Computed values

- Ni₅Cr(PO₄)₆ [R3]: r²SCAN+U mh* (ab plane) 25 m_e
- gillespite-type CaCrSi₄O₁₀: r²SCAN+U principal component of the electric field gradient at the calcium site 0.74 ×10²¹ V/m², quadrupole asymmetry parameter for calcium 0.00, absolute value of the nuclear quadrupole coupling constant of calcium 0.731 MHz, max. NQR freq. (Ca) 0.157 MHz, principal component of the electric field gradient at the chromium site 6.22 ×10²¹ V/m², quadrupole asymmetry parameter for chromium 0.00
- B3AsO6 [C2]: DFT-HSE06 calculated smallest valence-to-conduction band separation at the same k-point 6.47 eV, calculated band gap with SOC 6.14 eV
- Dion–Jacobson layered perovskite RbPb₂Nb₃O₁₀: DFT-r2SCAN convex hull distance ΔE_hull 12 meV/atom, atomization energy per atom 5.86 eV per atom, mass per unit volume 6.54 g/cm3, SOC-corrected formation energy -2.435 eV per atom